DFT results

Compound & Space group & Functional & Remark & Formation energy [eV atom⁻¹] \\
\hline
AgScS2 & I-42d & PBEsol & - & -1.1 \\
CsRbSn2Br6 & R32 & PBEsol & - & -1.3 \\
Cd₆S₅Se & No. 160 & PET-OMAD-S (machine-learned potential) & - & -0.6 \\
Ca₅Te₃SSe & No. 8 & r2SCAN & - & -2.1 \\
In3Al2N2P3 & R3m & MACE-MPA-0 (machine-learned potential) & - & -0.3 \\
HfTiGe₂C₄ & No. 156 & PET-MAD-S 1.6+D3(BJ) (machine-learned potential) & - & 0.1 \\
ScCd₃AlO₆ & No. 160 & LDA & - & -2.3 \\
NaCdSb & No. 194 & HSE06 & - & -0.3 \\
Sc3Rb2CuO6 & C2/m & r2SCAN & - & -2.7 \\
Ba2La2O2Se3 & C2/m & PBEsol & - & -2.5 \\
Al4S4TeSe & Imm2 & MACE-MPA-0+D3(BJ) (machine-learned potential) & - & -1.0 \\
Mn2FeCoHfZrSi4 & P2 & WC & doubtful: it includes the strain energy of another functional's geometry & -0.6 \\
MgCd2ZnS4 & P3m1 & PBEsol & - & -0.9 \\
Ti₄AuInC₂ & No. 187 & MS2 & - & -0.7 \\
ZnCdSn2Sb4 & I-4 & HSE06 & - & -0.1 \\
HfTe₃ & No. 11 & LDA & - & -0.7 \\